Simulation summary

Q: What does DFT-HSE06 give for the (101) surface of CsHS (No. 87) (film 6.0 angstroms in thickness)?
A: The theoretical smallest direct gap is 4.099 eV.

Task: estimate the DFT-HSE06 result for the (100) surface of NbNaK2O4 (No. 82) (film 5.7 angstroms in thickness).
Answer: theoretical smallest direct gap 4.985 eV

Q: What does sX-LDA give for the (001) surface of Sr2CdO3 (Immm) (10.4 Å film)?
A: The theoretical smallest direct gap is 2.083 eV.

Q: What does DFT-HSE06 give for Zn2HgSSe2 (No. 119)?
A: The theoretical smallest direct gap is 1.394 eV.

Task: estimate the DFT-HSE06 result for the (100) surface of Cs2GeCl4Br2 (No. 139) (film 11.1 angstroms in thickness).
Answer: theoretical smallest direct gap 3.136 eV

Q: What does DFT-r2SCAN give for a (110) film of Ca3SnSe4 (about 12 Å thick ({100} on the underlying cubic axes))?
A: The theoretical smallest direct gap is 1.704 eV.

Task: estimate the HISS result for the (100) surface of VAg2KO4 (No. 121) (film 14.5 angstroms in thickness).
Answer: theoretical smallest direct gap 3.369 eV

In the lab, AgCl (Fm-3m) shows a smallest direct gap of 5.15 eV (single crystal, direct transition at zone centre).
Task: estimate the DFT-HSE06 result for AgCl (No. 160).
Answer: theoretical smallest direct gap 2.643 eV

Q: What does DFT-HSE06 give for the (100) surface of GaZn2PN4 (No. 82) (film 4.5 angstroms in thickness)?
A: The theoretical smallest direct gap is 2.151 eV.

Q: What does DFT-HSE06 give for the (010) surface of WBa3O6 (No. 12) (film 6.1 angstroms in thickness)?
A: The theoretical smallest direct gap is 3.578 eV.

Q: What does DFT (LDA) give for the (100) surface of Ag2SrTe2 (No. 139) (film 4.2 angstroms in thickness)?
A: The theoretical smallest direct gap is 0.322 eV.

Q: What does DFT-r2SCAN give for InGa2BAs4 (Cm)?
A: The theoretical smallest direct gap is 0.192 eV.